optPBE-vdW gives arsenic substituting for sulfur (site 1 of 4) in ordered MoSSe0.75Te0.25 (P1, #1) (1 in every 8 substituted) a substitution energy E_sub of 1.67 eV.